Calculated properties

According to rev-vdW-DF2, CoB (Cmcm) (remark: without LO-TO splitting) has a highest-frequency Γ mode without LO–TO splitting of 674 cm⁻¹.

At the DFT-PBE level, orthorhombic Sr₂HfTiO₆ (#25) (remark: doubtful) shows a harmonic average of the effective mass of holes over crystal directions of 1.433 m₀.

At the EAM (force field) level, rhombohedral Mo₆Al₇ (#166) (remark: doubtful: it relaxed to a cell whose proportions differ from the given one's by over 8%; without LO-TO splitting) shows a highest-frequency Γ mode without LO–TO splitting of 452 cm⁻¹.

According to HSE06@PBE, tetragonal ZnSn₃O₄ (#99) has a calculated band gap Eg of 1.81 eV.

At the rigid-ion Morse (force field) level, monoclinic ZrTi₃O₈ (#12) (biaxially strained by -1% in the (001) plane) shows an average volume per atom of 10.9 A^3/atom.

According to DFT-r2SCAN, trigonal Pd₄Au₃Ag₂Sn₃ (#164) (biaxially strained by +1.2% in the (112̄0) plane) has an average DOS within approximately ±0.4 eV of the Fermi level of 0.380 states/eV per atom, an energy difference ΔE with respect to the unstrained lattice of 1.751 meV per atom and an average in-plane stress (tensile positive) of 1.318 GPa.

At the DFT-PBE level, tetragonal RuPt (#123) (with the lattice vectors of FeRu) shows an average DOS within approximately ±0.2 eV of the Fermi level of 1.027 states/eV per atom and a ⟨vF⟩ of 6.290 10⁵ m/s.

At the DFT-PBE level, Ni3Sn (Fm-3m) shows an average DOS within approximately ±0.2 eV of the Fermi level of 0.727 states/eV per atom and a ⟨vF⟩ of 4.559 10⁵ m/s.

At the DFT-PBEsol level, trigonal Cu₆SeS₅ (#156) (+3% shear deformation between [0001] and [11̄00]) shows an average DOS within approximately ±0.4 eV of the Fermi level of 0.308 states/eV per atom, an energy difference ΔE with respect to the unstrained lattice of 0.535 meV per atom and a τ of 0.397 GPa.

At the DFT-r2SCAN level, a sheet of W3MoS7Te shows a me* of 0.37 m₀.

According to GW (G0W0@PBE), tetragonal K₂Ca₂AsSb (#99) has a calculated smallest direct gap of 1.956 eV.

According to rSCAN, B2 ZrOs has an average DOS within approximately ±0.2 eV of the Fermi level of 0.176 states/eV per atom and a ⟨vF⟩ of 9.627 10⁵ m/s.